First-principles data

When FeSi16C15 (Cm) (element: Fe) is calculated with r²SCAN+U (U by linear response) (remark: with U alone), the maximum atomic moment m_max within r²SCAN+U+V is 0.00 Bohr magnetons.

When Cs4Ti3Cl10 (Cmce) (element: Ti) is calculated with r²SCAN+U+V (U and V by linear response), the maximum atomic moment m_max within r²SCAN+U+V is 1.61 Bohr magnetons.

We ran r²SCAN+U+V (U and V by linear response) on Ba2CrS4 (Pnma) (element: Cr) and found that its maximum atomic moment m_max within r²SCAN+U+V is 2.35 Bohr magnetons.